Within r²SCAN, wurtzite Ga0.75Sc0.25N with B on 16.7% of the cation sites (stress-free, one quasi-random Ga28Sc12B8N48 cell, uniform polarization reversal through the layered hexagonal structure) (remark: the same calculation in r2SCAN+rVV10 missed its lab check; real films switch at far lower fields) is found to have an intrinsic E<sub>c</sub> from the steepest slope of the path (forward) of 24.6 MV/cm and an E<sub>c</sub>,int from the path's maximum slope, backward direction of 25.1 MV/cm.